Calculated properties

tetragonal Ba3MgAg2(110) (space group P4/mmm, No. 123), 5.7 Å slab by r2SCAN+SOC => workfunction 2.21 eV
tetragonal Ti2RuSi2(100) (space group P4/mbm, No. 127), 12.3 Å slab by r2SCAN+rVV10 => workfunction 4.42 eV
hexagonal TaRuCo(10-10) (space group P63/mmc, No. 194), 3.6 Å slab by DFT (PBEsol) => workfunction 4.24 eV
W5Mo4, (100) film, ~9 Å thick, outermost W replaced by Co by hybrid DFT (HSE06) => workfunction 4.29 eV